compound; symmetry; case; functional; remark; result
rhombohedral silver fulminate (AgNCO); -; -; LDA; -; calculated lowest direct band-gap energy E_dir 2.896 eV
AgCuCoSn; Pmmm, No. 47; -; HSE06; -; "mean density of states in a window of roughly ±0.2 eV centred on EF 0.351 states/eV per atom; mean magnitude of the group velocity on the Fermi surface 6.018 10⁵ m/s"
TaNi₇; P6̄m2, No. 187; -; r2SCAN; without LO-TO splitting; maximum zone-center phonon frequency (no LO-TO splitting) 292 1/cm
CoCuBi; F-43m; -; r2SCAN; -; formation energy from the elements 0.7 eV/atom
C12H4F4At2O2; P-1; -; rVV10; -; "GH 4.59 GPa; polycrystalline Young's modulus (Hill) 12.38 GPa; Poisson's ratio (Hill) 0.348"
UPt₂Si₂; I4/mmm, No. 139; -; MACE-MPA-0 (machine-learned potential); -; formation energy from the elements -0.7 eV/atom
Ba₂AlGeP; P2₁/m, No. 11; -; r2SCAN; -; "D_calc 4.089 g/cm^3; average nearest-neighbor distance 2.677 angstrom; a-axis lattice constant 7.926 angstrom; lattice parameter b 4.383 angstrom; lattice parameter c 9.925 angstrom; interaxial angle β in the conventional cell 107.3 degrees"
K₂CuAgHf₂S₆; Amm2, No. 38; -; PBEsol; -; calculated bandgap 0.7 eV
CmPd₃; Pm3̄m, No. 221; -1.5% uniaxial strain along [110]; PBEsol; -; "mean density of states in a window of roughly ±0.4 eV centred on EF 0.600 states/eV per atom; largest single-site spin moment (m_max) 6.588 μB; energy relative to the unstrained structure 2.037 meV/atom; axial stress under uniaxial loading (tensile positive) -2.624 GPa"
Ge6Si3C; R3m; -1.2% biaxial strain in the (0001) plane; PBEsol; -; mean atomic volume 19 Å3/atom
CeCu₂Pb₂; I4/mmm, No. 139; -; r2SCAN; -; net magnetization 0.2 Bohr magnetons per atom
MnCo₂In₃; P4/mmm, No. 123; -; r2SCAN; doubtful; orbital magnetic moment μL of the most magnetic species 0.015 μB
vanadium monoxide (VO); F4̄3m, No. 216; -; LDA; not the ground state; net magnetization 0.9 Bohr magnetons per atom
Na₂TlCl₅; I4mm, No. 107; -; PET-OMAD-S (machine-learned potential); -; formation energy from the elements -1.2 eV/atom
carbon diselenide (CSe₂); Pa3̄, No. 205; -; rev-vdW-DF2; -; formation energy from the elements 1.5 eV/atom
ordered Cs₀.₅K₂.₅P; P3m1, No. 156; -; PET-OMat-S (machine-learned potential); -; "GH 5.07 GPa; polycrystalline Young's modulus (Hill) 13.45 GPa; elastic stiffness coefficient c11 19.62 GPa; elastic stiffness coefficient c12 12.68 GPa; elastic stiffness coefficient c13 6.68 GPa; elastic stiffness coefficient c33 25.24 GPa"
Sr₃MoO₆; C2/m, No. 12; -2.25% uniaxial strain along [010]; PET-MAD-S 1.6 (machine-learned potential); -; "energy relative to the unstrained structure 2.811 meV/atom; axial stress under uniaxial loading (tensile positive) -2.705 GPa"
BaAl₂TiO₆; R32, No. 155; -; B3PW91; -; calculated lowest direct band-gap energy E_dir 3.384 eV
C₂₂H₂₄S₂; P1̄, No. 2; at 3 GPa; HSE06+D3; -; "a-axis lattice constant 4.195 angstrom; lattice parameter b 7.565 angstrom; lattice parameter c 12.08 angstrom; D_calc 1.537 g/cm^3; average nearest-neighbor distance 1.163 angstrom; shortest S–X distance (X in the first shell) 1.714 angstrom"
Ag2HgGeSe2Te2; P1; -; LDA; doubtful: it includes the strain energy of another functional's geometry; relative energy E_rel (reference: Fmm2 ordering) 43.81 meV/atom
GeSiC2; R3m; at 4.5 GPa; HSE06; -; mean density of states in a window of roughly ±0.2 eV centred on EF 0.145 states/eV per atom
InGa2Se4; P-42m; +2.4% biaxial strain in the (100) plane; PET-OMat-S (machine-learned potential); -; mean atomic volume 30 Å3/atom
In₃TiSn₂O₆; C2/c, No. 15; -; MACE-MPA-0 (machine-learned potential); -; mean atomic volume 16 Å3/atom
Ca2SnGeO6; I4/m; -; evGW@r2SCAN; -; "calculated lowest direct band-gap energy E_dir 5.105 eV; median optical transition energy 12.16 eV"